Calculated properties

formula & space group & system & functional & remark & result \\
\hline
F-terminated bixbyite In2O3(111) (3.4 F nm⁻²) & - & reaction In(NMe2)2* + F* → In vacancy + InF(NMe2)2(g) at a top In atom (originally bonded to 3 O and 3 F), cell area 1.78 nm² & ωB97M-V//r2SCAN+rVV10 & not checked against measurements; a state may be metastable & E_des(etch product) 5.75 eV \\
the reaction SiN* → N* + Si* on Ni-terminated δ-Ni2Si(100) (axes b < a < c) & - & - & harmonic transition-state theory on r2SCAN+rVV10//rev-vdW-DF2 & the same calculation in rev-vdW-DF2 missed its lab check on barriers & lg(k_fwd/s⁻¹) at 200 °C 1.9; lg(k_fwd/s⁻¹) at 300 °C 3.8; lg(k_fwd/s⁻¹) at 400 °C 5.1 \\
OsSi & Pm-3m, no. 221 & Os_Si & PBEsol + dilute-defect thermodynamics with r2SCAN vibrations & not checked against measurements; uses lower magnetic states in which it wasn't relaxed & lg c_d at thermal equilibrium, 400 °C, stoichiometric material, c_d per lattice site -27.2; base-10 logarithm of the equilibrium number of defects per lattice site at 400 °C in off-stoichiometric material with 0.2 at.% excess osmium -14.5; base-10 logarithm of the equilibrium number of defects per lattice site at 400 °C in off-stoichiometric material with 0.2 at.% excess silicon -40.0 \\
amorphous Ga-Zn-O with Ga:Zn = 2:1 & - & Zn atom (bonded to 4 O at 1.90 to 1.99 Å), defect-free, melt-quenched sample 1 & r2SCAN with semicore states & such values missed their lab check; a learned potential made the glass & C_Q(⁶⁷Zn) 19.2 MHz \\
Mo & Im-3m & interstitial H at the coherent twin boundary on (112) & r2SCAN meta-GGA & - & Bader charge of H at the lowest-energy site in the fault -0.49 e; nearest-neighbour distance of H at the lowest-energy site in the fault 1.952 Å; net atomic charge of H from Bader analysis, far from the fault -0.56 e; nearest-neighbor distance of H far from the fault 1.834 Å; relaxation volume Ω_rel in the bulk-like region distant from the fault 3.0 Å³ \\
InGaZnO4 & P2/m, no. 10 & Zn_In, cations ordered, In site, first shell of 6 O with mean distance 2.19 Å, m_tot = 2 μB at q = +1 and 1 μB at q = 0 & HISS & one vibration describes it poorly; from an extrapolated curve; such barriers missed their lab check, and real ones can be far lower & Marcus barrier height for electron trapping at the defect with charge +1 0.68 eV; classical h⁺ capture barrier (CCD curve crossing, q_initial = 0) 0.14 eV; Marcus hole-capture barrier, q = 0 0.09 eV \\
gaseous RuH(PF3)2 & - & name: hydridobis(trifluorophosphine)ruthenium & ωB97X-D3(BJ) & - & zero-point energy 0.799 eV \\
bare W(110) & - & N atom (in C6H18N3Ti; bonded to 2 C and Ti, and to W of the surface; one of 2 alike) of the adsorbed product of the step Ti(NMe2)4 → Ti(NMe2)3* + NMe2*, coverage 0.88 per nm² & r2SCAN on r2SCAN+rVV10 geometries & the product may have lower forms & ground-state partial charge on N from Bader analysis -1.28 e; Bader charge of N with the core hole (hole charge included) -1.21 e; Bader electrons gained by the adsorbate upon core-hole creation (overestimates the charge transfer) 0.66 \\
Si(001)-2×1:H (otherwise fully H-covered) at −3.0% in-plane strain & - & reaction Cl* + H* → HCl(g) (recombinative desorption; both atoms leave one Si atom) with both atoms from the first of two neighbouring top atoms that aren't dimerised (SiH-Cl and SiH-H), surface supercell of 2.22 nm² & r2SCAN+rVV10 & - & zero-point correction to the activation barrier -0.12 eV; zero-point energy correction to the reaction energy to the separated products -0.08 eV \\
Ir & Fm-3m & Fe migration by the vacancy mechanism, on Ir's site, paired with a vacancy of Ir & PBEsol on r2SCAN geometries & - & Fe magnetic moment in the lowest-energy configuration 2.15 μB \\
gaseous AuS & - & name: gold monosulfide & ωB97M-V//ωB97X-D3(BJ) & - & energy change of the cation on relaxation from the neutral geometry 0.00 eV; energy change of the anion on relaxation from the neutral geometry 0.00 eV \\
gas-phase reaction MoO2Br2 + SiH3NHSiH3 → MoO2(N(SiH3)2)Br + HBr & - & second reactant: a molecular model of an imide bridge; surface modeled: silicon nitride & transition-state theory with Eckart tunneling on ωB97M-V//ωB97X-D3(BJ) & not checked against measurements & log₁₀[k_∞(100 °C)/(cm³ molec⁻¹ s⁻¹)] -25.5; log₁₀[k_∞(200 °C)/(cm³ molec⁻¹ s⁻¹)] -23.4; log₁₀[k_∞(300 °C)/(cm³ molec⁻¹ s⁻¹)] -22.0; log₁₀[k_∞(400 °C)/(cm³ molec⁻¹ s⁻¹)] -20.9 \\
P substituting for Cu at the coincidence interface of Al-terminated θ-CuAl2(001) with two sheets of graphene & - & one solute atom per 1.08 nm², matched at 3:20 surface cells, rotated by 15°, graphene strained by 3.5% and -0.4% & rev-vdW-DF2 & not checked against measurements; an idealized interface, with no sites tried inside the graphene; the solute relaxes over 1 Å off that site & lowest segregation energy, referenced to a substitutional site in bulk CuAl2 (negative values favour segregation) -0.63 eV \\
the reaction AlHCl* → AlH* + Cl* on Ni(111) & - & - & RPBE//rev-vdW-DF2 & this method puts whole depositions too far uphill & reaction energy for separately adsorbed reactants and products -0.04 eV \\
clean (111) surface of copper & - & O atom (in C4FeO4; bonded to C; one of 4 alike) of reacted Fe(CO)5 (split into C4FeO4 (on Cu) and CO (on Cu)), surface concentration Γ = 1.14 nm⁻² & r2SCAN ΔSCF on r2SCAN+rVV10 geometries & not checked against measurements; other products may be lower & O 1s CLS w.r.t. site-averaged C-bound O in Fe(CO)5(g) (adsorbate-free surface WF added) -3.61 eV; initial-state part of the O 1s shift (relative to O bonded to C in gaseous Fe(CO)5, the mean over its unlike such atoms, after adding the adsorbate-free surface's work function) -0.67 eV; final-state (screening) part of the O 1s shift (relative to O bonded to C in gaseous Fe(CO)5, the mean over its unlike such atoms, after adding the adsorbate-free surface's work function) -2.94 eV \\
rock-salt TiN & Fm-3m, no. 225 & P–vacancy pair moving on the N sublattice, path: the lowest for long-range travel & r2SCAN meta-GGA & a rival form or path lies close; not checked against measurements & migration volume (positive if pressure raises the barrier) 6.6 Å³; rate of change of the diffusion barrier with equibiaxial tensile strain in the (001) plane, lowest value over orientations -280 meV/%; highest slope of migration energy vs. tensile biaxial strain in the (001) plane among hop orientations -146 meV/%; (∂E_m/∂ε)_min over orientations, uniaxial stress along [100], tension positive -115 meV/%; maximum strain derivative of the migration barrier over orientations, uniaxial stress along [100] (tensile strain positive) -5 meV/% \\
gas-phase reaction Pd(hfac)2 + NH3 → Pd(NH2)(hfac) + Hhfac & - & hfac: hexafluoroacetylacetonato & ωB97M-V//PBE0-D3(BJ) & not checked against measurements & 298 K reaction enthalpy 165.0 kJ/mol; Δ_rG (298 K, 1 bar) 143 kJ/mol; Δ_rG (500 K, 1 bar) 126 kJ/mol; Δ_rG (700 K, 1 bar) 108 kJ/mol \\
a Si dangling bond (backed by two N and one O) with added O near the interface of SiO2 on Si3N4 & - & 0.7 Å into the amorphous Si3N4 from interface 2 & HSE06 hybrid DFT & one site in one model; this method missed its lab check & isotropic 17O hyperfine parameter at the most spin-polarized atom in charge state 0 -36.1 MHz \\
antipolar orthorhombic (Pbca) HfO2 with Y on 6.25% of the cation sites and F on 3.12% of the anion sites & - & stress-free, one quasi-random Hf30Y2O62F2 cell & r2SCAN+rVV10 & not checked against measurements & shortest axis of the pseudocubic unit cell 5.011 Å; length of the middle pseudocubic axis 5.074 Å; longest pseudocubic lattice constant 5.236 Å \\
two-atom system of uncharged K and Ba in free space & - & lowest electronic state found, relative to the separated-atom limit & scalar-relativistic r2SCAN & not checked against measurements & interaction energy at a separation of 0.25 Å 10777.5 eV; interaction energy at a separation of 0.3 Å 6979.0 eV; interaction energy at a separation of 0.35 Å 4710.6 eV; interaction energy at a separation of 0.4 Å 3318.0 eV; interaction energy at a separation of 0.45 Å 2422.2 eV; interaction energy at a separation of 0.5 Å 1808.1 eV \\
O vacancy with 2 added H atoms near the amorphous HfO2/amorphous In2O3 interface & - & distance from interface 1 into the amorphous HfO2: 1.0 Å & TASK & one site in one model; shallow levels aren't counted; the passivant doesn't stay bonded at the defect & preferred charge state for a Fermi level at the valence band top of amorphous In2O3 4 e; stable charge state at the CBM of amorphous In2O3 2 e \\
bare wurtzite ZnO(10-10) & - & ordered monolayer of the thiol C10H5F17S (R-SH → RS* + H*, R = 1H,1H,2H,2H-perfluorodecyl, H* on a surface anion), 2.98 molecules/nm², 1 per cell & BEEF-vdW on rev-vdW-DF2 geometries & this kind of calculation missed its lab check; such changes were mostly too negative & ΔΦ (vacuum level shift, no band bending) 0.45 eV \\
reaction Ti(N(CH3)2)3Cp(g) + 2 SiH3N(CH3)2(g) → TiSi2(s) + 5 CH3NCH2(g) + 5/2 C2H4(g) + 3 H2(g) & - & - & ωB97M-V with measured sublimation enthalpies and rev-vdW-DF2's formation energy of the solid & this method missed its lab check & reaction enthalpy at 298 K 5.61 eV \\
polar orthorhombic (Pca21) ZrO2 with Ni on 9.38% of the cation sites and compensating vacancies on 4.69% of the O sites & - & zero external stress, single Zr29Ni3O61 SQS cell, concerted ferroelectric switching by O migration across the cation layers via Pbcm & r2SCAN+rVV10 & not checked against measurements & polarization switching barrier 141.6 meV per formula unit; total energy change on polarization reversal with the dopant configuration frozen 39.8 meV per formula unit; spontaneous polarisation along c, taken as half the switched charge 72.5 μC/cm² \\